Relaxed structures from a DFT study of the reaction As-As + H2 → As-H + H-As of one molecule with one As-As bond in amorphous As2Se3

They can include metastable forms, forms that only their symmetry keeps from distorting, and reference structures, such as a clean host or a free molecule. Many lattices were held, and may come from another functional. Learned potentials proposed many of the starting structures, and made any amorphous part.

A cell of the film with the gas or its products, at a minimum along the reaction's path (42 As, 2 H and 63 Se atoms), relaxed in r2SCAN+rVV10:
107
Lattice="14.635 -0.0197 0.0833 -0.0248 14.6683 -0.4297 0.09 -0.4382 14.8518" pbc="T T T"
Se 5.525 12.06 -0.108
As 10.486 9.634 0.053
Se 4.13 5.709 0.439
Se 2.288 13.562 0.478
As 3.312 11.385 0.572
Se 11.915 11.486 0.58
Se 13.694 9.953 0.782
Se 7.604 0.467 1.028
As 6.954 10.671 1.292
As 9.253 13.478 1.252
As 10.38 1.98 1.81
Se 12.692 6.494 1.834
As 10.288 6.651 1.84
Se 12.51 3.067 2.175
Se 6.034 3.292 2.199
Se 0.941 7.873 2.286
Se 10.079 9.018 2.371
Se 0.294 1.003 2.491
As 13.308 8.641 2.789
As 1.897 14.041 2.797
Se 8.076 12.14 2.869
Se 0.511 12.061 2.992
Se 5.158 14.494 3.005
Se 6.761 7.199 3.114
As 7.051 1.344 3.226
Se 10.583 0.073 3.306
Se 2.764 3.122 3.461
As 2.136 9.201 3.935
Se 10.093 5.621 4.008
As 4.846 4.138 4.137
Se 14.35 4.765 4.485
As 7.691 5.483 4.525
As 12.602 3.105 4.561
As 13.827 0.928 4.714
As 7.512 8.773 4.819
Se 12.352 11.837 4.81
Se 3.029 7.203 4.964
As 4.02 0.747 5.331
As 0.052 11.981 5.343
As 1.6 3.798 5.508
Se 0.572 9.62 5.724
Se 5.593 9.926 5.659
Se 5.594 2.561 5.828
Se 11.044 8.573 6.025
Se 9.233 11.658 6.233
Se 0.717 1.702 6.309
Se 4.823 13.563 6.288
As 9.566 2.491 6.42
Se 7.728 6.992 6.449
Se 8.287 0.393 6.468
As 3.936 8.52 6.775
As 11.409 10.82 6.783
As 11.831 -0.112 7.008
As 12.501 5.423 7.406
As 9.598 13.711 7.504
As 12.566 7.839 7.746
Se 8.306 3.926 7.922
Se 5.193 6.808 7.936
Se 11.22 1.997 8.074
Se 3.368 13.37 8.127
Se 0.141 5.307 8.193
As 3.645 4.188 8.416
Se 13.23 13.77 8.352
As 6.729 2.24 8.67
Se 5.521 10.706 8.898
Se 11.258 6.456 9.2
As 7.512 9.36 9.183
Se 3.217 6.375 9.336
As 7.066 13.65 9.287
Se 2.173 2.568 9.534
As 14.538 3.315 9.633
Se 5.508 3.923 9.932
As 9.132 11.162 9.86
As 4.806 0.057 9.98
Se 1.748 9.537 10.149
As 11.648 13.849 10.201
Se 7.963 1.129 10.413
As 12.465 10.343 10.599
As 0.29 7.743 10.994
Se 7.817 6.373 11.138
Se 4.841 11.14 11.116
Se 6.745 8.474 11.271
Se 7.897 12.644 11.312
H 8.911 3.795 11.362
Se 10.26 9.704 11.375
Se 12.489 1.215 11.635
H 8.306 3.518 11.708
Se 12.903 12.447 11.688
As 3.43 9.279 11.826
Se 14.418 4.128 11.936
Se 4.023 -0.359 12.199
As 2.011 4.933 12.251
Se 13.381 9.039 12.382
As 3.84 2.025 12.555
Se 11.03 5.415 12.578
As 10.52 1.617 12.976
Se 1.401 7.148 13.044
As 8.978 6.632 13.223
Se 2.247 10.801 13.303
As 5.741 4.747 13.422
Se 6.015 2.373 13.556
Se 11.344 3.659 14.056
Se 8.51 10.311 14.255
Se 2.438 1.914 14.507
As 2.09 4.27 14.704
Se 7.778 5.074 14.662
Se 11.434 0.34 14.791

A cell of the film with the gas or its products, at a minimum along the reaction's path (42 As, 2 H and 63 Se atoms), relaxed in r2SCAN+rVV10:
107
Lattice="14.635 -0.0197 0.0833 -0.0248 14.6683 -0.4297 0.09 -0.4382 14.8518" pbc="T T T"
As 10.433 9.498 -0.085
Se 5.648 12.182 0.08
Se 4.021 5.442 0.339
Se 11.864 11.382 0.309
Se 13.704 9.942 0.557
Se 2.408 13.695 0.614
As 3.411 11.522 0.737
Se 7.681 0.589 1.081
As 9.349 13.559 1.146
As 7.083 10.716 1.402
As 10.575 2.011 1.575
Se 12.719 6.541 1.735
As 10.303 6.612 1.819
Se 12.693 3.127 1.957
Se 0.993 7.992 2.245
Se 10.075 8.986 2.261
Se 6.284 3.418 2.394
Se 0.362 1.033 2.575
As 13.332 8.726 2.626
Se 0.428 12.063 2.933
Se 8.321 12.214 2.854
As 1.871 14.014 2.926
Se 5.233 14.532 3.019
Se 10.771 0.139 3.118
Se 6.762 7.119 3.166
As 7.154 1.346 3.334
Se 2.907 3.177 3.454
As 2.067 9.274 4.021
Se 10.188 5.714 4.053
Se 14.482 4.897 4.226
As 12.672 3.295 4.342
As 4.937 4.174 4.279
As 7.801 5.499 4.61
As 13.825 1.1 4.736
Se 12.213 11.931 4.721
As 7.421 8.79 4.846
Se 2.95 7.228 4.968
As 4.067 0.816 5.312
As 1.655 3.963 5.41
As 14.549 11.966 5.358
Se 0.373 9.608 5.702
Se 5.51 9.855 5.811
Se 5.667 2.548 5.935
Se 10.83 8.761 5.88
Se 0.66 1.974 6.316
Se 8.48 0.5 6.366
Se 9.1 11.838 6.402
Se 7.759 7.075 6.505
Se 4.527 13.757 6.52
As 9.486 2.704 6.565
As 11.304 10.95 6.725
As 12.601 5.623 6.899
As 3.924 8.348 6.88
As 11.694 -0.007 6.96
As 12.168 7.883 7.682
As 9.551 13.874 7.669
Se 5.205 6.534 7.858
Se 11.289 2.145 8.044
Se 0.133 5.714 7.955
Se 13.47 14.029 8.008
Se 8.056 3.852 8.166
Se 2.848 -0.008 8.365
As 3.345 3.726 8.491
Se 10.973 6.05 8.651
As 6.784 1.913 8.879
Se 3.232 6.031 9.22
As 7.931 9.741 9.252
Se 6.068 11.27 9.28
As 14.134 4.049 9.672
Se 1.499 2.729 9.765
As 9.71 11.409 9.899
As 3.911 13.733 9.909
As 12.105 14.101 10.007
Se 5.127 3.222 10.073
Se 2.997 9.712 10.2
As 13.092 10.539 10.284
H 4.844 0.276 10.583
Se 8.303 1.726 10.761
As 1.214 8.143 10.816
Se 7.58 6.297 10.904
Se 10.936 9.755 11.097
Se 7.178 8.624 11.261
Se 13.408 12.64 11.398
Se 13.024 1.365 11.576
Se 5.819 11.487 11.634
As 7.477 -0.338 11.734
Se 14.261 5.216 11.802
Se 9.331 12.865 11.794
Se 10.611 5.017 12.049
Se 2.448 -0.361 12.125
Se 14.184 9.409 12.08
As 1.967 5.109 12.226
As 4.266 9.624 12.229
As 3.092 1.902 12.552
As 10.953 1.68 12.802
Se 2.099 7.42 12.935
As 8.674 6.095 13.033
H 7.686 0.18 13.154
As 5.408 4.066 13.318
Se 2.55 10.857 13.404
Se 5.18 1.711 13.804
Se 11.483 3.783 13.854
Se 8.453 10.188 14.24
Se 7.606 4.246 14.254
Se 1.519 2.139 14.362
Se 11.618 0.27 14.637
As 1.804 4.501 14.655

A cell of the film after the reaction (42 As, 2 H and 63 Se atoms), relaxed in r2SCAN+rVV10:
107
Lattice="14.635 -0.0197 0.0833 -0.0248 14.6683 -0.4297 0.09 -0.4382 14.8518" pbc="T T T"
Se 5.693 12.021 -0.096
As 10.551 9.45 0.009
Se 3.968 5.506 0.43
Se 11.968 11.335 0.435
As 3.451 11.432 0.577
Se 2.444 13.616 0.601
Se 13.784 9.864 0.701
Se 7.698 0.544 1.04
As 9.346 13.507 1.159
As 7.087 10.653 1.367
As 10.585 1.957 1.658
Se 12.764 6.463 1.825
As 10.349 6.56 1.911
Se 12.714 3.033 2.065
Se 6.33 3.426 2.441
Se 1.031 7.875 2.386
Se 10.161 8.94 2.351
Se 0.45 0.966 2.628
As 13.371 8.63 2.751
Se 8.265 12.175 2.843
As 1.956 13.918 2.926
Se 0.481 11.997 2.991
Se 6.853 7.015 3.147
Se 10.744 0.06 3.171
As 7.187 1.308 3.288
Se 5.247 -0.099 3.36
Se 2.944 3.075 3.513
Se 10.236 5.641 4.134
As 2.112 9.221 4.102
As 4.956 4.103 4.333
Se 14.532 4.778 4.294
As 12.735 3.168 4.452
As 7.839 5.427 4.657
As 13.926 0.99 4.804
As 7.552 8.725 4.764
Se 12.272 11.938 4.807
Se 3.02 7.224 5.122
As 4.129 0.655 5.364
As 14.613 11.964 5.421
As 1.714 3.866 5.476
Se 5.648 9.879 5.612
Se 0.447 9.616 5.807
Se 5.655 2.455 5.976
Se 10.857 8.798 6.032
Se 5.022 13.535 6.333
Se 8.52 0.553 6.439
Se 0.749 1.873 6.405
Se 7.826 7.07 6.501
Se 9.156 11.876 6.451
As 9.589 2.738 6.611
As 11.352 10.998 6.824
As 12.712 5.702 6.941
As 4.067 8.521 6.88
As 11.77 0.025 7.082
As 9.586 13.914 7.72
As 12.284 7.947 7.772
Se 3.246 13.116 7.806
Se 0.251 5.794 7.972
Se 5.348 6.788 7.984
Se 11.331 2.173 8.157
Se 8.166 3.96 8.157
Se 13.472 13.989 8.182
As 3.541 4.181 8.515
Se 11.146 6.092 8.757
Se 5.895 10.921 8.849
As 6.828 2.081 8.889
H 3.404 1.168 9.234
As 7.922 9.687 9.275
Se 3.385 6.398 9.426
Se 1.764 2.906 9.643
As 14.296 4.031 9.594
As 4.213 0.011 9.833
As 9.554 11.468 10.015
Se 5.275 3.522 10.094
Se 2.313 9.856 10.068
As 12.065 14.062 10.153
As 12.913 10.524 10.476
As 7.25 14.084 10.709
Se 8.189 1.657 10.83
As 0.871 8.047 10.891
Se 5.251 11.645 10.995
Se 7.622 6.424 11.116
Se 10.731 9.799 11.241
Se 7.073 8.715 11.303
Se 12.952 1.389 11.614
Se 13.32 12.615 11.598
Se 2.831 -0.225 11.818
Se 14.285 5.025 11.822
As 3.942 9.711 11.813
Se 8.952 12.863 11.892
Se 10.567 5.039 12.159
Se 13.852 9.236 12.246
As 1.993 5.144 12.251
H 6.596 -0.216 12.458
As 3.232 2.033 12.528
As 10.911 1.677 12.894
Se 1.966 7.466 12.964
As 8.761 6.251 13.227
Se 2.504 11.004 13.257
As 5.453 4.254 13.43
Se 5.303 1.881 13.806
Se 11.479 3.781 13.93
Se 1.626 2.094 14.327
Se 8.567 10.1 14.275
Se 7.576 4.529 14.509
Se 11.652 0.264 14.697
As 1.796 4.464 14.661

A cell of the film after the gas was taken out (42 As and 63 Se atoms), relaxed in r2SCAN+rVV10:
105
Lattice="14.635 -0.0197 0.0833 -0.0248 14.6683 -0.4297 0.09 -0.4382 14.8518" pbc="T T T"
Se 5.574 11.819 -0.27
As 10.551 9.534 0.027
Se 2.493 13.686 0.439
Se 4.016 5.917 0.48
As 3.329 11.424 0.521
Se 11.91 11.442 0.519
Se 13.73 9.96 0.774
Se 7.498 0.452 1.03
As 6.969 10.498 1.231
As 9.134 13.428 1.224
As 10.353 1.859 1.714
Se 12.7 6.487 1.724
As 10.305 6.591 1.935
Se 12.435 3.059 2.052
Se 6.089 3.434 2.215
Se 0.974 7.879 2.228
Se 0.383 1.11 2.384
Se 10.133 8.983 2.352
As 13.327 8.605 2.748
As 1.977 14.16 2.736
Se 7.979 12.037 2.817
Se 0.58 12.176 2.87
As 7.097 1.457 3.213
Se 6.872 7.198 3.22
Se 10.485 -0.005 3.278
Se 5.25 -0.061 3.518
Se 2.834 3.179 3.458
As 2.168 9.262 3.839
As 4.886 4.241 4.159
Se 10.238 5.754 4.191
As 12.593 3.124 4.443
Se 14.339 4.782 4.356
As 13.844 0.962 4.561
As 7.83 5.538 4.678
Se 12.404 11.982 4.748
Se 3.075 7.299 4.918
As 7.61 8.835 4.871
As 0.12 12.09 5.22
As 4.113 0.87 5.424
As 1.565 3.837 5.449
Se 0.598 9.718 5.606
Se 5.666 10.009 5.613
Se 5.701 2.686 5.849
Se 11.063 8.755 6.039
Se 0.681 1.73 6.211
Se 9.305 11.874 6.214
Se 4.924 13.694 6.368
Se 8.387 0.6 6.515
As 9.648 2.703 6.515
Se 7.799 7.093 6.556
As 3.973 8.638 6.718
As 11.479 11.011 6.753
As 11.933 0.086 6.994
As 12.412 5.553 7.444
As 9.718 13.901 7.516
As 12.661 7.978 7.672
Se 5.175 6.904 7.913
Se 8.388 4.112 8.045
Se 11.317 2.155 8.138
Se 0.082 5.325 8.109
Se 3.463 13.524 8.205
Se 13.396 13.928 8.267
As 3.597 4.239 8.357
As 6.778 2.417 8.724
Se 5.602 10.906 8.84
As 7.584 9.541 9.113
Se 3.133 6.452 9.203
Se 11.395 6.728 9.279
As 7.214 13.871 9.344
Se 2.121 2.656 9.52
As 14.489 3.408 9.653
As 9.238 11.303 9.827
Se 5.441 4.062 9.912
As 4.931 0.21 10.034
Se 1.863 9.63 10.092
As 11.832 13.832 10.128
Se 8.001 1.383 10.521
As 12.564 10.343 10.532
As 0.431 7.803 10.927
Se 7.685 6.461 10.966
Se 4.957 11.287 11.076
Se 6.803 8.647 11.188
Se 10.338 9.807 11.327
Se 8.047 12.779 11.324
Se 12.544 1.197 11.631
Se 13.119 12.438 11.585
As 3.527 9.418 11.794
Se 14.39 4.313 11.931
Se 10.159 4.565 11.912
As 2.026 4.987 12.239
Se 4.23 -0.194 12.278
Se 13.469 9.033 12.314
As 3.941 2.185 12.569
As 9.067 6.49 12.907
As 10.542 1.382 12.979
Se 1.55 7.25 12.984
Se 2.279 10.903 13.248
As 5.581 5.065 13.411
Se 6.083 2.725 13.551
Se 11.108 3.565 13.834
Se 8.547 10.12 14.203
Se 2.54 2.028 14.523
Se 7.533 5.73 14.637
As 2.044 4.359 14.698
Se 11.468 0.13 14.803

A cell of the film with the gas or its products, at a minimum along the reaction's path (42 As, 2 H and 63 Se atoms), relaxed in r2SCAN+rVV10:
107
Lattice="14.635 -0.0197 0.0833 -0.0248 14.6683 -0.4297 0.09 -0.4382 14.8518" pbc="T T T"
Se 5.553 11.723 -0.217
As 1.938 4.755 -0.117
Se 7.532 5.825 -0.099
As 10.559 9.506 0.093
Se 4.063 5.759 0.474
Se 2.569 13.73 0.536
As 3.297 11.431 0.594
Se 11.896 11.424 0.609
Se 13.726 9.946 0.836
Se 7.473 0.362 1.132
As 6.947 10.424 1.312
As 9.113 13.348 1.327
Se 12.709 6.447 1.742
As 10.312 1.788 1.815
As 10.322 6.541 2.008
Se 12.382 3.012 2.146
Se 0.985 7.85 2.224
Se 6.07 3.376 2.308
Se 10.155 8.934 2.412
Se 0.379 1.105 2.455
As 13.339 8.556 2.786
As 1.982 14.172 2.823
Se 7.936 11.957 2.91
Se 0.596 12.176 2.916
As 7.105 1.412 3.307
Se 6.908 7.167 3.303
Se 10.462 -0.075 3.377
Se 5.268 -0.11 3.639
Se 2.85 3.164 3.567
As 2.177 9.24 3.834
As 4.91 4.215 4.265
Se 10.281 5.754 4.286
Se 14.33 4.733 4.394
As 12.578 3.086 4.534
As 13.828 0.926 4.62
As 7.872 5.516 4.764
Se 12.434 11.988 4.828
Se 3.104 7.273 4.878
As 7.644 8.802 4.957
As 0.158 12.051 5.269
As 4.133 0.85 5.526
As 1.536 3.804 5.533
Se 0.603 9.667 5.607
Se 5.688 9.968 5.679
Se 5.757 2.651 5.923
Se 11.073 8.759 6.072
Se 0.665 1.682 6.275
Se 9.332 11.887 6.258
Se 4.922 13.645 6.43
Se 8.385 0.601 6.614
As 9.628 2.713 6.642
Se 7.811 7.062 6.649
As 3.973 8.577 6.716
As 11.495 11.007 6.821
As 11.93 0.101 7.093
As 12.269 5.514 7.53
As 9.722 13.891 7.601
As 12.634 7.934 7.712
Se 5.118 6.8 7.905
Se 8.348 4.1 8.177
Se 14.579 5.193 8.244
Se 11.296 2.151 8.264
Se 3.449 13.457 8.258
As 3.536 4.06 8.381
Se 13.397 13.927 8.351
As 6.737 2.399 8.822
Se 5.603 10.845 8.913
Se 2.949 6.324 8.965
As 7.6 9.499 9.183
Se 11.312 6.765 9.338
As 7.19 13.849 9.423
Se 2.023 2.586 9.623
As 14.391 3.346 9.772
As 9.253 11.274 9.87
Se 5.362 4.028 9.991
As 4.871 0.143 10.112
Se 1.925 9.568 10.146
As 11.83 13.785 10.209
Se 7.957 1.36 10.614
As 12.572 10.309 10.582
As 0.461 7.772 10.975
Se 7.685 6.429 11.104
Se 4.985 11.27 11.149
H 4.34 6.58 11.283
Se 6.868 8.647 11.289
Se 10.345 9.788 11.386
Se 8.072 12.749 11.379
Se 13.139 12.395 11.644
Se 12.508 1.148 11.735
As 3.522 9.448 11.921
Se 14.337 4.333 12.014
Se 10.254 4.565 12.007
H 4.627 6.661 11.97
Se 4.037 -0.329 12.297
As 1.993 4.948 12.285
Se 13.487 8.999 12.354
As 3.884 2.051 12.672
Se 1.544 7.215 13.042
As 10.508 1.336 13.08
As 9.053 6.391 13.058
Se 2.246 10.952 13.32
As 5.696 4.697 13.51
Se 6.01 2.342 13.782
Se 11.133 3.509 13.926
Se 8.532 10.053 14.288
Se 2.37 1.961 14.539
Se 11.434 0.073 14.897

A cell of the film with the gas or its products, at a minimum along the reaction's path (42 As, 2 H and 63 Se atoms), relaxed in r2SCAN+rVV10:
107
Lattice="14.635 -0.0197 0.0833 -0.0248 14.6683 -0.4297 0.09 -0.4382 14.8518" pbc="T T T"
Se 5.635 11.731 -0.249
As 10.606 9.459 -0.021
Se 3.009 2.479 0.152
As 2.545 4.817 0.435
Se 12.003 11.36 0.386
Se 2.625 13.66 0.529
As 3.408 11.379 0.608
Se 13.848 9.922 0.667
Se 7.575 0.357 1.119
Se 4.573 5.973 1.05
As 7.085 10.437 1.23
As 9.255 13.363 1.258
As 10.432 1.813 1.7
Se 12.836 6.501 1.741
Se 12.493 3.061 2.039
As 10.447 6.566 1.978
Se 1.11 7.925 2.207
Se 6.29 3.297 2.288
Se 10.221 8.967 2.318
Se 0.507 1.092 2.468
As 13.462 8.651 2.694
Se 8.089 11.966 2.839
As 2.061 14.102 2.819
Se 0.626 12.144 2.894
Se 10.595 -0.026 3.298
As 7.234 1.322 3.325
Se 6.991 7.228 3.306
Se 5.34 14.5 3.301
Se 2.991 3.111 3.526
As 2.25 9.284 3.878
As 5.053 4.208 4.161
Se 14.5 4.769 4.201
Se 10.385 5.824 4.271
As 12.715 3.152 4.423
As 13.967 0.991 4.638
As 7.975 5.575 4.745
Se 12.471 12.06 4.79
Se 3.172 7.295 4.885
As 7.708 8.874 4.958
As 0.191 12.058 5.25
As 1.684 3.918 5.442
As 4.2 0.9 5.542
Se 0.619 9.669 5.614
Se 5.734 10.004 5.694
Se 5.793 2.729 5.944
Se 11.059 8.865 5.918
Se 9.349 11.984 6.225
Se 0.776 1.847 6.278
Se 8.427 0.674 6.615
Se 7.903 7.117 6.629
Se 4.912 13.739 6.57
As 9.632 2.807 6.691
As 4.047 8.577 6.74
As 11.502 11.072 6.761
As 11.933 0.184 7.036
As 12.537 5.584 7.016
As 12.539 7.96 7.585
As 9.761 13.958 7.6
Se 0.158 5.45 7.883
Se 5.238 6.807 7.881
Se 13.5 13.967 8.18
Se 11.332 2.218 8.269
Se 8.337 4.148 8.253
Se 3.404 13.65 8.377
As 3.452 4.106 8.589
Se 11.203 6.418 8.847
As 6.739 2.404 8.858
Se 5.524 10.915 8.932
Se 3.18 6.425 9.143
As 7.521 9.561 9.161
As 7.199 13.844 9.433
As 14.327 3.608 9.458
As 9.204 11.305 9.852
Se 5.348 3.988 10.076
As 12.019 13.786 10.096
As 4.965 0.264 10.185
Se 1.888 3.132 10.196
Se 1.891 9.489 10.169
As 12.567 10.235 10.474
Se 7.993 1.35 10.628
As 0.366 7.649 10.778
Se 7.538 6.448 10.932
Se 4.851 11.272 11.161
Se 13.304 4.924 11.308
Se 6.805 8.662 11.255
Se 10.335 9.771 11.294
Se 8.031 12.733 11.403
Se 13.262 12.309 11.5
Se 12.745 1.128 11.622
Se 9.744 4.202 11.765
As 3.515 9.36 11.905
Se 13.452 8.899 12.24
Se 4.454 -0.055 12.498
H 1.028 3.867 12.515
As 9.216 6.393 12.636
Se 1.583 6.795 12.65
As 10.676 1.147 12.885
As 4.14 2.321 12.858
As 14.695 4.887 13.196
Se 2.29 10.844 13.37
Se 6.375 2.981 13.561
Se 10.804 3.382 13.74
As 5.751 5.291 13.711
H 2.901 4.659 13.793
Se 8.643 10.146 14.193
Se 7.859 6.017 14.61
Se 11.606 0.082 14.823

A cell of the film after the reaction (42 As, 2 H and 63 Se atoms), relaxed in r2SCAN+rVV10:
107
Lattice="14.635 -0.0197 0.0833 -0.0248 14.6683 -0.4297 0.09 -0.4382 14.8518" pbc="T T T"
Se 5.614 11.763 -0.234
As 10.58 9.467 -0.022
Se 2.981 2.466 0.115
As 2.511 4.814 0.307
Se 11.988 11.361 0.374
Se 2.581 13.632 0.519
As 3.388 11.361 0.606
Se 13.822 9.906 0.652
Se 4.523 5.965 1.009
Se 7.582 0.377 1.106
As 7.063 10.45 1.225
As 9.247 13.371 1.258
As 10.44 1.812 1.71
Se 12.81 6.497 1.805
Se 12.514 3.039 2.05
As 10.413 6.583 1.972
Se 1.078 7.92 2.21
Se 6.267 3.316 2.27
Se 10.199 8.983 2.321
Se 0.505 1.073 2.478
As 13.439 8.671 2.701
Se 8.07 11.976 2.833
As 2.057 14.076 2.817
Se 0.611 12.127 2.903
Se 10.585 -0.03 3.306
As 7.222 1.347 3.309
Se 6.965 7.226 3.285
Se 5.33 14.516 3.268
Se 2.971 3.133 3.51
As 2.23 9.27 3.878
As 5.033 4.219 4.151
Se 14.494 4.76 4.212
Se 10.346 5.801 4.246
As 12.719 3.135 4.434
As 13.978 0.977 4.656
As 7.938 5.569 4.728
Se 12.464 12.058 4.796
Se 3.147 7.277 4.876
As 7.678 8.871 4.941
As 0.182 12.045 5.26
As 1.686 3.918 5.448
As 4.186 0.902 5.516
Se 0.603 9.655 5.619
Se 5.702 9.992 5.684
Se 5.768 2.734 5.932
Se 11.038 8.86 5.905
Se 9.339 11.989 6.199
Se 0.792 1.839 6.287
Se 4.903 13.737 6.543
Se 8.408 0.682 6.604
Se 7.879 7.114 6.61
As 9.616 2.813 6.681
As 4.027 8.55 6.736
As 11.483 11.064 6.756
As 11.921 0.191 7.028
As 12.513 5.566 6.983
As 12.515 7.94 7.568
As 9.745 13.96 7.58
Se 0.127 5.428 7.862
Se 5.22 6.778 7.865
Se 8.319 4.15 8.243
Se 13.469 13.969 8.188
Se 11.317 2.225 8.259
Se 3.408 13.632 8.361
As 3.4 4.055 8.637
Se 11.166 6.393 8.81
As 6.72 2.409 8.851
Se 5.522 10.9 8.925
Se 3.151 6.399 9.105
As 7.516 9.54 9.141
As 7.202 13.846 9.406
As 14.297 3.598 9.465
As 9.198 11.288 9.825
Se 5.341 3.998 10.076
As 11.975 13.79 10.092
As 4.964 0.25 10.174
Se 1.924 9.496 10.164
Se 1.854 3.224 10.325
As 12.556 10.246 10.46
Se 7.989 1.351 10.608
As 0.376 7.674 10.768
Se 7.561 6.43 10.925
Se 13.278 4.998 11.216
Se 6.806 8.641 11.237
Se 4.906 11.25 11.171
Se 10.327 9.764 11.277
Se 8.042 12.734 11.371
Se 13.228 12.322 11.497
Se 12.693 1.135 11.618
Se 9.774 4.215 11.798
As 3.535 9.355 11.905
Se 13.451 8.916 12.222
Se 4.476 -0.092 12.488
As 9.208 6.398 12.66
Se 1.546 6.805 12.659
As 4.149 2.282 12.839
As 10.652 1.174 12.921
As 0.15 4.79 12.934
Se 2.278 10.815 13.365
Se 6.372 2.966 13.561
H 2.957 4.617 13.678
As 5.738 5.278 13.692
Se 10.879 3.414 13.751
H 13.747 5.486 13.889
Se 8.62 10.157 14.187
Se 7.829 6.017 14.616
Se 11.611 0.084 14.829

A cell of the film after the gas was taken out (42 As and 63 Se atoms), relaxed in r2SCAN+rVV10:
105
Lattice="14.635 -0.0197 0.0833 -0.0248 14.6683 -0.4297 0.09 -0.4382 14.8518" pbc="T T T"
Se 5.57 11.752 -0.198
As 1.937 4.759 -0.087
Se 7.422 6.14 -0.139
As 10.551 9.486 0.095
Se 2.52 13.642 0.532
Se 3.996 5.877 0.552
As 3.329 11.37 0.606
Se 11.909 11.394 0.594
Se 13.731 9.916 0.844
Se 7.499 0.398 1.108
As 6.968 10.438 1.305
As 9.132 13.369 1.301
As 10.353 1.801 1.793
Se 12.701 6.439 1.79
As 10.307 6.538 1.999
Se 12.436 3.001 2.122
Se 6.09 3.383 2.284
Se 0.977 7.833 2.296
Se 10.128 8.93 2.416
Se 0.387 1.057 2.457
As 13.33 8.557 2.817
As 1.98 14.11 2.823
Se 7.971 11.98 2.891
Se 0.583 12.127 2.949
As 7.104 1.413 3.288
Se 6.867 7.159 3.294
Se 10.487 -0.066 3.355
Se 2.835 3.13 3.524
Se 5.262 -0.111 3.598
As 2.171 9.215 3.909
As 4.886 4.196 4.224
Se 10.236 5.711 4.26
Se 14.341 4.731 4.414
As 12.594 3.075 4.512
As 13.844 0.913 4.631
As 7.827 5.496 4.746
Se 12.41 11.933 4.827
As 7.608 8.791 4.949
Se 3.081 7.253 4.989
As 0.125 12.037 5.299
As 4.109 0.826 5.49
As 1.565 3.791 5.514
Se 0.601 9.665 5.678
Se 5.667 9.967 5.697
Se 5.693 2.646 5.922
Se 11.063 8.704 6.11
Se 0.68 1.685 6.281
Se 9.308 11.821 6.271
Se 4.91 13.648 6.439
Se 8.37 0.546 6.58
As 9.63 2.65 6.579
Se 7.798 7.045 6.629
As 3.967 8.596 6.792
As 11.478 10.959 6.829
As 11.923 0.038 7.059
As 12.413 5.502 7.503
As 9.708 13.848 7.576
As 12.658 7.925 7.744
Se 5.164 6.869 7.999
Se 8.374 4.059 8.112
Se 11.298 2.103 8.205
Se 0.079 5.273 8.177
Se 3.439 13.483 8.268
Se 13.377 13.878 8.338
As 3.579 4.206 8.427
As 6.762 2.366 8.789
Se 5.57 10.863 8.918
As 7.545 9.489 9.185
Se 3.126 6.418 9.285
Se 11.386 6.664 9.339
As 7.198 13.822 9.409
Se 2.112 2.618 9.596
As 14.479 3.361 9.724
As 9.21 11.242 9.892
Se 5.425 4.013 9.976
As 4.911 0.166 10.094
Se 1.835 9.6 10.176
As 11.796 13.782 10.187
Se 7.98 1.333 10.591
As 12.521 10.278 10.6
Se 7.662 6.413 11.041
As 0.41 7.762 10.996
Se 4.928 11.247 11.155
Se 6.772 8.596 11.264
Se 10.298 9.736 11.392
Se 8.032 12.729 11.389
Se 12.516 1.14 11.699
Se 13.059 12.376 11.653
As 3.502 9.377 11.872
Se 14.374 4.269 12.002
Se 10.132 4.511 11.986
Se 4.207 -0.225 12.339
As 2.008 4.95 12.307
Se 13.435 8.976 12.382
As 3.926 2.155 12.635
As 9.051 6.444 12.979
As 10.52 1.321 13.056
Se 1.526 7.211 13.056
Se 2.265 10.858 13.339
As 5.562 5.034 13.483
Se 6.07 2.694 13.615
Se 11.086 3.506 13.905
Se 8.546 10.071 14.276
Se 2.525 1.989 14.588
Se 11.463 0.076 14.876
